Calculated properties

## In3Ga3AsSb5 (Cm), neutral antisite arsenic on the gallium sublattice (AsGa) (next to 1 As and 3 Sb), 36 atoms/cell
r²SCAN+SOC results
DOS within ~0.4 eV of E_F: 0.097 states/eV per atom

## B11 TiAg
r²SCAN results
DOS within ~0.4 eV of E_F: 0.514 states/eV per atom

## Pu4As3P (Pm-3m)
GGA-PBEsol results
DOS within ~0.4 eV of E_F: 3.029 states/eV per atom
spin polarization ratio near the Fermi energy: 96.44 %
VRH shear modulus G: 50.82 GPa
E_Hill: 126.9 GPa
largest normal-mode wavenumber at the simulation cell's Brillouin-zone center: 210.9 cm-1
largest local magnetic moment (spin contribution): 4.630 Bohr magnetons

## Sc4AuCu2Ga (R-3m), platinum atom occupying a gold lattice site (PtAu), sublattice concentration 1/4
v2-sregTM results
DOS within ~0.4 eV of E_F: 0.726 states/eV per atom

## MoSi7C8 (I-4m2), neutral antisite carbon on the silicon sublattice (CSi) (site 2 of 2), 32 atoms/cell
GGA-PBEsol results
remark: doubtful
DOS within ~0.4 eV of E_F: 0.216 states/eV per atom
total magnetic moment per cell: 0.027 Bohr magnetons
largest local magnetic moment (spin contribution): 0.686 Bohr magnetons

## Hf3Zn3N (Fd-3m), iron atom occupying a zinc lattice site (FeZn) (6-fold site), sublattice concentration 1/12
TM results
DOS within ~0.4 eV of E_F: 0.623 states/eV per atom
spin polarization ratio near the Fermi energy: -8.00 %
total magnetic moment per cell: 1.13 Bohr magnetons
largest local magnetic moment (spin contribution): 2.104 Bohr magnetons

## Pd13Si2 (P-1)
vdW-DF-cx results
DOS within ~0.4 eV of E_F: 0.844 states/eV per atom

## Mg4PdAg2Sn (R-3m), neutral Sn-on-Mg antisite (14-fold site), 32-atom cell
HSE results
DOS within ~0.4 eV of E_F: 0.238 states/eV per atom

## SnGe (Cm), neutral interstitial lithium (Li_i), 36 atoms/cell
LDA results
DOS within ~0.4 eV of E_F: 0.159 states/eV per atom

## Zr3GaO (Cmcm), neutral missing oxygen atom (VO), 30 atoms/cell
HISS results
DOS within ~0.4 eV of E_F: 0.436 states/eV per atom

## W2Al5 (P4/mbm), neutral missing tungsten atom (VW), 42 atoms/cell
HSE results
DOS within ~0.4 eV of E_F: 0.327 states/eV per atom

## ZrIn6 (Fm-3m)
r²SCAN results
DOS within ~0.4 eV of E_F: 0.515 states/eV per atom

## Ga2AlN2P (P3m1)
TASK results
DOS within ~0.4 eV of E_F: 0.049 states/eV per atom

## Ca3IrNi6B2 (C2/m)
vdW-DF-cx results
DOS within ~0.4 eV of E_F: 0.540 states/eV per atom

## W3TaMo2Al2 (Pmm2)
r²SCAN results
DOS within ~0.4 eV of E_F: 0.336 states/eV per atom
VRH shear modulus G: 137.5 GPa
E_Hill: 347.2 GPa
formation energy referenced to the Pmm2 phases of W3Mo3Al2 and W3Ta3Al2: -22.69 meV atom⁻¹
ν (Hill average): 0.263
longitudinal acoustic velocity (polycrystalline average): 5.722 km s⁻¹

## Au4In2SnSb (Pmm2)
BLYP results
DOS within ~0.4 eV of E_F: 0.438 states/eV per atom

## La2PdAu3Ge4 (P-4m2), aluminum atom occupying a germanium lattice site (AlGe) (site 2 of 3), sublattice concentration 1/16
r²SCAN+SOC results
DOS within ~0.4 eV of E_F: 0.406 states/eV per atom

## Cr3As (Pm-3n), neutral H interstitial, 32-atom cell
HSE results
DOS within ~0.4 eV of E_F: 0.542 states/eV per atom

## MgScRhIn3 (Pmma)
HISS results
DOS within ~0.4 eV of E_F: 0.205 states/eV per atom

## La2Zn5Al3 (P-4m2), neutral missing aluminum atom (VAl) (4-fold site), 40 atoms/cell
GGA-PBEsol results
DOS within ~0.4 eV of E_F: 0.520 states/eV per atom

## RbMnP (P4/nmm), neutral H interstitial, 24-atom cell
HSEsol results
DOS within ~0.4 eV of E_F: 0.404 states/eV per atom
spin polarization ratio near the Fermi energy: 27.26 %

## WTi2SiC4 (Pm), neutral missing tungsten atom (VW) (site 2 of 2), 32 atoms/cell
r²SCAN+SOC results
DOS within ~0.4 eV of E_F: 0.267 states/eV per atom

## Hf2Ti2Cr3N7 (R3m), As substituting for N (site 6 of 7), 4.76% As
r²SCAN results
remark: doubtful
DOS within ~0.4 eV of E_F: 0.314 states/eV per atom
spin polarization ratio near the Fermi energy: -19.25 %
total magnetic moment per cell: 19.21 Bohr magnetons
largest local magnetic moment (spin contribution): 2.532 Bohr magnetons

## Sr3Ca2Sb3 (P63/mcm)
MS0 results
DOS within ~0.4 eV of E_F: 0.275 states/eV per atom